Calculated properties

With r²SCAN+rVV10, we obtain for B<sub>0.495</sub>C<sub>0.074</sub>N<sub>0.432</sub>:H glass (5 at.% H, density 2.951 g/cm³) (remark: a learned potential made the glass) a high-frequency dielectric constant ε<sub>∞</sub> of 5.28 and an ε<sub>s</sub> of 9.87.
With r²SCAN+rVV10, we obtain for amorphous As27Ge18Se55 (remark: a learned potential made the glass) a high-frequency dielectric constant ε<sub>∞</sub> of 7.63 and an ε<sub>s</sub> of 11.0.
With r²SCAN+rVV10, we obtain for gallium tin zinc oxide glass (Sn/(Ga+Sn+Zn) = 0.34, Zn/(Ga+Sn+Zn) = 0.27) (remark: a learned potential made the glass) a high-frequency dielectric constant ε<sub>∞</sub> of 4.07 and an ε<sub>s</sub> of 14.1.
Calculations on SiC glass (density 2.539 g/cm³) with r²SCAN+rVV10 (remark: a learned potential made the glass; the glass is under strong stress) yield a high-frequency dielectric constant ε<sub>∞</sub> of 7.95 and an ε<sub>s</sub> of 13.0.
Calculations on amorphous Ti73Pb27 oxide with r²SCAN+rVV10 (remark: a learned potential made the glass) yield a high-frequency dielectric constant ε<sub>∞</sub> of 5.39 and an ε<sub>s</sub> of 32.8.
Calculations on SiON glass (39.8 at.% Si, 21.7 at.% O and 38.6 at.% N) with r²SCAN+rVV10 (remark: a learned potential made the glass) yield a high-frequency dielectric constant ε<sub>∞</sub> of 3.49 and an ε<sub>s</sub> of 7.31.
Calculations on amorphous Hf44Sc44Y12 oxide with r²SCAN+rVV10 (remark: a learned potential made the glass) yield a high-frequency dielectric constant ε<sub>∞</sub> of 4.24 and an ε<sub>s</sub> of 19.4.
With r²SCAN+rVV10, we obtain for amorphous As23Ga23Ge21Se33 (remark: a learned potential made the glass) a high-frequency dielectric constant ε<sub>∞</sub> of 12.0 and an ε<sub>s</sub> of 17.3.